Task: estimate the PBEsol ΔSCF on r2SCAN+rVV10 geometries result for a surface Mo atom (bonded to 2 O and 10 Mo, and to C of the adsorbate; 1.1 Å below the adsorbate-free surface's top heavy atom) beside reacted AlMe2Cl (split into CH3AlCl (on Mo and O) and CH3 (on Mo)) on p(2×1)-O/Mo(110) (0.5 ML, threefold hollow) (coverage 0.89 per nm²) (remark: its lab check passed, but had no case like this; other products may be lower).
Answer: core-level Mo 3d5/2 binding energy (from the Fermi level, calibrated to one measured line) 228.31 eV and core-level Mo 3d5/2 binding-energy shift (relative to the substrate's own line) 0.41 eV

Task: estimate the HSE06-D3(BJ)//r2SCAN+rVV10 result for the reaction Si2H6(g) → Si2H5* + H* (dissociative adsorption) at two bonded surface atoms (bare Si and bare Si) on H-covered Si(110) surface, apart from the reacting sites (1.25 nm² cell) (remark: r2SCAN+rVV10 missed its lab check on barriers).
Answer: activation barrier (from the adsorbed state) 0.29 eV, transition-state energy (relative to the separated reactants) -0.37 eV, reverse barrier 2.20 eV and overall barrier (largest rise from any state to a later one) 0.29 eV

Task: estimate the r2SCAN result for polar orthorhombic (Pca21) ZrO2 with Ga on 6.25% of the cation sites and compensating vacancies on 1.56% of the O sites ((001) film at -2% biaxial strain, one quasi-random Zr30Ga2O63 cell) (remark: not checked against measurements).
Answer: mean static permittivity (at fixed strain) 27.2, static permittivity normal to the film (at fixed strain) 35.2, mean optical permittivity 4.98, static permittivity along the long axis a (at fixed strain) 20.8, static permittivity along b (at fixed strain) 25.6 and static permittivity along the polar axis c (at fixed strain) 35.2

Task: estimate the PBEsol result for homoepitaxial Ru cluster of 5 atoms on Ru(0001) (unreacted with the surface) (remark: the same calculation in r2SCAN+rVV10 missed its lab check).
Answer: energy of the heaped or upright form less the flat-lying form 1.59 eV

Task: estimate the ωB97M-V//ωB97X-D3(BJ) result for the breakup of free Ru(NH₂)₂⁺ into the NH₂⁺ fragment ion and its neutral partner Ru(NH₂) (remark: not checked against measurements).
Answer: dissociation energy at 0 K 6.88 eV

Q: What does rev-vdW-DF2 give for SiHCl* on the Si-terminated RhSi(011) surface (MnP structure type, axes b < a < c)?
A: The shortest bond from adsorbate Si to surface Rh is 2.33 Å, the Si-H bond length within the adsorbate is 1.50 Å and the Si-Cl bond length within the adsorbate is 2.10 Å.

Task: estimate the RPBE//r2SCAN+rVV10 result for the reaction HfI4 → HfI3* + I* on clean (111) facet of Pt (1.07 nm² cell) (remark: not checked against measurements; its electronic state is in doubt).
Answer: reaction energy (from the separated reactants to the adsorbed products, with the surface annealed) -1.57 eV

Q: What does ωB97M-V//ωB97X-D3(BJ) give for the gas-phase dissociation Zr(CF3)Cl3⁻ → ZrCl3 + CF3⁻ (remark: not checked against measurements)?
A: The dissociation energy at 0 K is 3.10 eV.